Computed values

Within r²SCAN+rVV10, Ca(SCN)Cl (Pnma) is found to have a ρ_calc of 2.37 g/cm³, a signed distance to the hull of all other phases (positive above) of 145 meV atom⁻¹ and a cohesive energy of 5.03 eV atom⁻¹.

Mg2Rh4PdB2As (P4/mbm) was studied in r2SCAN, where its ρ_calc equals 8.46 g/cm³, its signed distance to the hull of all other phases (positive above) equals 52 meV atom⁻¹, its cohesive energy equals 5.01 eV atom⁻¹ and its DOS at EF equals 0.51 per eV per atom.

Sc2CSb (P63/mmc) was studied in r2SCAN, where its ρ_calc equals 5.16 g/cm³, its signed distance to the hull of all other phases (positive above) equals 5 meV atom⁻¹, its cohesive energy equals 5.42 eV atom⁻¹ and its DOS at EF equals 0.27 per eV per atom.

Li2Pb (I4/mmm) was studied in r2SCAN, where its ρ_calc equals 6.17 g/cm³, its cohesive energy equals 2.36 eV atom⁻¹ and its DOS at EF equals 0.256 per eV per atom.

Pb4OSe3 (P4/nmm) was studied in r²SCAN+rVV10, where its ρ_calc equals 8.18 g/cm³, its signed distance to the hull of all other phases (positive above) equals 55 meV atom⁻¹ and its cohesive energy equals 3.69 eV atom⁻¹.

Within r²SCAN+rVV10, Sr2Ca3Ga5Si5 (P-6m2) is found to have a ρ_calc of 3.92 g/cm³, a signed distance to the hull of all other phases (positive above) of 1 meV atom⁻¹, a cohesive energy of 3.87 eV atom⁻¹ and a DOS at EF of 0.39 per eV per atom.

CaCuTeF (P4/nmm) was studied in r2SCAN, where its ρ_calc equals 5.52 g/cm³, its signed distance to the hull of all other phases (positive above) equals 49 meV atom⁻¹ and its cohesive energy equals 4.33 eV atom⁻¹.

Within rev-vdW-DF2, SnICl (P21/c) is found to have a ρ_calc of 4.89 g/cm³ and a signed distance to the hull of all other phases (positive above) of 20 meV atom⁻¹.

Li2CoIO6 (R-3) (no spin) was studied in r²SCAN+U, where its ρ_calc equals 5.29 g/cm³.

KIBr2Cl2 (P21/m) was studied in r²SCAN+rVV10, where its ρ_calc equals 3.18 g/cm³, its signed distance to the hull of all other phases (positive above) equals 55 meV atom⁻¹ and its cohesive energy equals 2.16 eV atom⁻¹.

Within PBEsol, CsSrAuHg3 (P3m1) is found to have a ρ_calc of 8.84 g/cm³ and a DOS at EF of 0.62 per eV per atom.

Within r2SCAN, aluminium vanadate (Cmcm) is found to have a ρ_calc of 3.65 g/cm³, a signed distance to the hull of all other phases (positive above) of 21 meV atom⁻¹ and a cohesive energy of 6.11 eV atom⁻¹.

HgZnCr2O8 (Pm) was studied in r²SCAN+rVV10, where its ρ_calc equals 5.50 g/cm³, its signed distance to the hull of all other phases (positive above) equals 51 meV atom⁻¹ and its cohesive energy equals 4.26 eV atom⁻¹.

NaZrTcH6 (P4/nmm) was studied in r2SCAN, where its ρ_calc equals 4.26 g/cm³, its signed distance to the hull of all other phases (positive above) equals -64 meV atom⁻¹ and its cohesive energy equals 3.43 eV atom⁻¹.

cesium iodate (Pm-3m) was studied in r²SCAN+rVV10, where its ρ_calc equals 6.57 g/cm³, its signed distance to the hull of all other phases (positive above) equals 373 meV atom⁻¹, its cohesive energy equals 2.87 eV atom⁻¹ and its DOS at EF equals 0.05 per eV per atom. In the lab, CsIO3 (phase not stated) shows a density of 4.85 g/cm³ (298 K).

(NF4)(HF2) (I-4m2) was studied in r²SCAN+D3, where its ρ_calc equals 2.12 g/cm³ and its signed distance to the hull of all other phases (positive above) equals 29 meV atom⁻¹.

Within r²SCAN+rVV10, InS (R3m) is found to have a ρ_calc of 4.63 g/cm³ and a cohesive energy of 3.55 eV atom⁻¹. When InS (Pnnm) is measured, the density is 5.18 g/cm³.

Within r2SCAN, Sr2MgAl3 (R-3m) is found to have a ρ_calc of 3.09 g/cm³, a signed distance to the hull of all other phases (positive above) of 30 meV atom⁻¹, a cohesive energy of 2.90 eV atom⁻¹ and a DOS at EF of 0.52 per eV per atom.

Cd4ZnTe5 (I-4) was studied in r²SCAN+rVV10, where its ρ_calc equals 5.77 g/cm³, its signed distance to the hull of all other phases (positive above) equals 2 meV atom⁻¹ and its cohesive energy equals 2.47 eV atom⁻¹.

Within r2SCAN, Ca3Pd4Tl4 (I-43m) is found to have a ρ_calc of 8.18 g/cm³, a signed distance to the hull of all other phases (positive above) of 127 meV atom⁻¹, a cohesive energy of 3.23 eV atom⁻¹ and a DOS at EF of 0.29 per eV per atom.

LaAgSb2 (P4/nmm) was studied in PBEsol, where its ρ_calc equals 7.98 g/cm³ and its DOS at EF equals 0.28 per eV per atom.

Within r2SCAN, Li4Sr3Mg13P4 (P4/nmm) is found to have a ρ_calc of 2.32 g/cm³, a signed distance to the hull of all other phases (positive above) of 48 meV atom⁻¹, a cohesive energy of 2.48 eV atom⁻¹ and a DOS at EF of 0.23 per eV per atom.

Within r²SCAN+rVV10, La2In2I (P63/mmc) is found to have a ρ_calc of 6.57 g/cm³, a cohesive energy of 3.99 eV atom⁻¹ and a DOS at EF of 0.51 per eV per atom.

La5ZrIn2 (P4/mmm) was studied in r²SCAN+rVV10, where its ρ_calc equals 7.00 g/cm³, its cohesive energy equals 4.38 eV atom⁻¹ and its DOS at EF equals 0.728 per eV per atom.

Mo2CCl2 (P-3m1) was studied in r²SCAN+D4, where its ρ_calc equals 5.50 g/cm³ and its signed distance to the hull of all other phases (positive above) equals 165 meV atom⁻¹.

Within r2SCAN, ZrSn(BO3)2 (R-3) is found to have a ρ_calc of 4.48 g/cm³, a signed distance to the hull of all other phases (positive above) of 81 meV atom⁻¹ and a cohesive energy of 6.46 eV atom⁻¹.

Within r2SCAN, PbIn2O4 (Fd-3m) is found to have a ρ_calc of 7.80 g/cm³, a signed distance to the hull of all other phases (positive above) of 56 meV atom⁻¹ and a cohesive energy of 4.33 eV atom⁻¹.

Within r²SCAN+D4, orthorhombic germanium selenide is found to have a ρ_calc of 5.25 g/cm³ and a signed distance to the hull of all other phases (positive above) of 18 meV atom⁻¹. As measured, it has a density of 5.6 g/cm³.

Within r2SCAN, Ra2Ge (Fm-3m) is found to have a ρ_calc of 6.20 g/cm³, a signed distance to the hull of all other phases (positive above) of 22 meV atom⁻¹, a cohesive energy of 2.72 eV atom⁻¹ and a DOS at EF of 0.07 per eV per atom.

Sc2Zr3Si3 (P63/mcm) was studied in r2SCAN, where its ρ_calc equals 4.87 g/cm³, its signed distance to the hull of all other phases (positive above) equals 15 meV atom⁻¹, its cohesive energy equals 5.73 eV atom⁻¹ and its DOS at EF equals 0.39 per eV per atom.

Within r2SCAN, lutetium dodecaboride (Fm-3m) is found to have a ρ_calc of 4.91 g/cm³, a signed distance to the hull of all other phases (positive above) of -28 meV atom⁻¹, a cohesive energy of 6.31 eV atom⁻¹ and a DOS at EF of 0.07 per eV per atom. When it is measured, the density is 4.868 g/cm³ (UB12 type).

Bi2NiTiO6 (R3) was studied in r²SCAN+U, where its ρ_calc equals 8.26 g/cm³ and its signed distance to the hull of all other phases (positive above) equals 27 meV atom⁻¹.